First-principles data

HSE06 hybrid DFT predicts that the (11-20) surface of Cd4HgSTe4 [R3m] (6.8 Å film) has a calculated bandgap energy of 2.0 eV.

GGA-PBEsol predicts that LaPtGe2 [Cmcm, no. 63] has a calculated bandgap energy of 0.0 eV.

HSE06 hybrid DFT predicts that the (11-20) surface of Sc2PBi [R-3m] (7.6 Å film) has a calculated bandgap energy of 0.0 eV.

HSEsol gives Ga4NP2Sb [Fmm2, no. 42] a calculated bandgap energy of 1.7 eV.